First-principles data

We ran DFT-PBEsol on the (110) surface plane of L10 CoNi (6.9 Å thick film) and found that its work function is 4.86 eV.